DFT results

At the r2SCAN+rVV10 level, monoclinic BaPbS4Si [P2_1/m] shows a formation energy of -1.3 eV/atom.
According to r2SCAN+rVV10, triclinic In2S2SeSi [P-1] has a hole density of states mass of 1.7 m_e, an effective density of valence states at 300 K of 5.6e+19 per cm³ and a distance to the next valence band of 0.23 eV.
According to r2SCAN+rVV10, trigonal InSiTe3 [P-31m] has an electrons per atom (filled shells, Te 5p) of 4.2 and a band centre from the valence band top (filled shells, Te 5p) of -2.29 eV.
According to r²SCAN, tetragonal CaFeGe2Ru [I-4m2] has an absorption of a small sphere in water (400 to 700 nm) of 14 μm²/μm³ and an absorption of a small sphere in water (700 to 1350 nm) of 5.5 μm²/μm³.
At the r2SCAN shifted to the HSE06 gap+SOC level, CsRb3K2I6 [C2/m] shows an onset of direct absorption at 1 per μm of 4.70 eV, a computed onset above band gap of 0.08 eV, an onset of direct absorption at 10 per μm of 5.52 eV, a direct absorption at 589 nm of 0.00 per μm and an efficiency of an ideal solar cell 0.5 μm thick by direct absorption of 0.0 %.
According to r²SCAN, hexagonal Ir2Mg4SiSn [P-6m2] has a reflectance (450 nm) of 44 %, a reflectance (550 nm) of 50 %, a reflectance (633 nm) of 51 % and a reflectance (650 nm) of 50 %.
At the r2SCAN+rVV10 level, rhombohedral GeIn4MgSe8 [R3m] shows an interband ε2 (3 eV) of 5.3 and an interband ε2 (5 eV) of 12.
At the r²SCAN level, Rb3Sr(BO3)2 [P-3m1] shows a formation energy of -2.3 eV/atom.
At the r²SCAN level, tetragonal Pd2ZnZr3 [P4mm] shows an interband ε2 (3 eV) of 13 and an interband ε2 (5 eV) of 11.
According to r²SCAN, orthorhombic CaSrZn3 [Cmcm] has a states at the Fermi level per eV per atom of its element (Sr 4d) of 0.95, a states at the Fermi level per eV per atom of its element (Ca 3d) of 0.76 and a states at the Fermi level per eV per atom of its element (Zn 3d) of 0.006.
At the r²SCAN level, monoclinic Ag2BaSr2 [P2_1/m] shows a resistivity times mean free path along worst axis of 34.8 ×10⁻¹⁶ Ω m².
At the r²SCAN level, Y5Cu3 [P4/mmm] shows a shear modulus of 30.7 GPa, a Young's modulus of 78.4 GPa, a Poisson ratio of 0.28, a density of 5.45 g/cm³, a hydrostatic bulk modulus of 58.8 GPa and a universal anisotropy index of 0.01.
At the r2SCAN+U level, tetragonal GeNiO6Ta [P4_2nm] shows a field gradient Vzz (Ni) of 7.88 ×10²¹ V/m², a field gradient's asymmetry (Ni) of 0.16, a quadrupole coupling size (Ni) of 30.9 MHz, a highest NQR line (Ni) of 15.5 MHz, a field gradient Vzz (Ge) of -3.54 ×10²¹ V/m² and a field gradient's asymmetry (Ge) of 0.94.
According to r²SCAN, orthorhombic Au4Sr3 [Immm] has a states at the Fermi level of 0.43 per eV per atom.
According to r2SCAN+rVV10, struvite-type TlMgAsO4·6H2O has a mean electron effective mass of 1.30 m_e.
According to r²SCAN, orthorhombic Li5Rh6U [Cmmm] has a permittivity at 633 nm (ε1) of -3.2 and a permittivity at 633 nm (ε2) of 25.